crystal & symmetry & system & functional & remark & result \\
\hline
ordered W0.5Mo0.5Te2 & - & sheet, both in-plane lattice constants changed by +2% & PBEsol & - & energy difference ΔE with respect to the unstrained lattice 10.94 meV atom⁻¹; mean in-plane stress (σ_xx + σ_yy)/2 (negative in compression) 2.391 N/m \\
h-BN & P6_3/mmc & uniaxial strain ∥ [1-100]: -3% & rev-vdW-DF2 & - & energy difference ΔE with respect to the unstrained lattice 21.97 meV atom⁻¹; uniaxial stress (tension positive) -26.32 GPa \\
ordered Si0.5Ge0.25Sn0.25 & R3m & -1.5% strain along the [11-20] axis, no transverse cell relaxation & CHGNet 0.3.0 (machine-learned potential) & doubtful: it relaxed to a cell whose proportions differ from the given one's by over 8% & energy difference ΔE with respect to the unstrained lattice 1.064 meV atom⁻¹; uniaxial stress (tension positive) -0.962 GPa \\
ZrS2 & Pca21 & -1.5% uniaxial strain along [100] & PET-OMAD-S (machine-learned potential) & - & energy difference ΔE with respect to the unstrained lattice 1.868 meV atom⁻¹; uniaxial stress (tension positive) -2.034 GPa \\